The (110) surface of Au₅Hf₃ (space group P4/mmm) (12.4 Å slab) was studied in DFT-PBEsol, where its γ_surf equals 1.45 J/m^2.
Within r2SCAN+rVV10, the (110) surface of Ni₄PdSc₅ (space group P4/mmm) (4.5 Å slab) (remark: doubtful: it includes the strain energy of another functional's geometry) is found to have a γ_surf of 1.49 J/m^2.
Within r2SCAN+D3(BJ), the (100) surface of Na2UO4 (space group Pbam) (14.2 Å film) is found to have a γ_surf of 0.77 J/m^2.
The (101̄1) surface of Ag₃Pt₂ (space group R3̄m) (9.6 Å slab) was studied in DFT-HSE06 (remark: doubtful: it includes the strain energy of another functional's geometry), where its γ_surf equals 1.30 J/m^2.
Within DFT-HSE06, the (110) surface of IrNiScTi (space group F4̄3m) (10.9 Å slab) (remark: doubtful: it includes the strain energy of another functional's geometry) is found to have a γ_surf of 1.54 J/m^2.
The (110) surface of HfIrCuAl (space group F-43m) (6.6 Å film) was studied in DFT-PBEsol, where its γ_surf equals 1.86 J/m^2.
Within DFT-PBEsol, the (112̄0) surface of Ba₂CuP₂Pd (space group P6̄m2) (8.3 Å slab) is found to have a γ_surf of 0.88 J/m^2.
The (101̄0) surface of PSe₂Y₃ (space group P3̄m1) (13.8 Å slab) was studied in rMS-RPBEl (remark: doubtful: it includes the strain energy of another functional's geometry), where its γ_surf equals 1.00 J/m^2.